r²SCAN, from the optical spectrum gives LiY3S4 in Pm-3m a plasma energy of the free electrons of 4.99 eV.
r²SCAN, from the optical spectrum predicts that Cs8O in I4/m has a plasma energy of the free electrons of 2.08 eV.
r²SCAN, from the optical spectrum predicts that Ni2SrKH6 in Fm-3m has a plasma energy of the free electrons of 3.01 eV.
r²SCAN, from the optical spectrum predicts that ErSiS in P3m1 has a plasma energy of the free electrons of 2.99 eV.
r²SCAN, from the optical spectrum predicts that Mg6GeAsN2 in Fm-3m has a plasma energy of the free electrons of 2.70 eV.
r²SCAN, from the optical spectrum gives Nb16Ca12Ba3RbO48 in Pm a plasma energy of the free electrons of 3.73 eV.
r²SCAN+rVV10, from the optical spectrum predicts that rock salt SnAs has a plasma energy of the free electrons of 8.88 eV.
r²SCAN+rVV10, from the optical spectrum gives Zr3Mg2N5 in I4/mmm a plasma energy of the free electrons of 4.37 eV.
r²SCAN, from the optical spectrum gives Mo3O7F2 in Ama2 a plasma energy of the free electrons of 3.58 eV.
r²SCAN, from the optical spectrum predicts that Zr5C3As2 in R-3m has a plasma energy of the free electrons of 3.98 eV.
r²SCAN+rVV10, from the optical spectrum predicts that Y5SnS4 in I4/m has a plasma energy of the free electrons of 4.45 eV.
r²SCAN, from the optical spectrum predicts that Rb3C6F2 in P-3m1 has a plasma energy of the free electrons of 3.29 eV.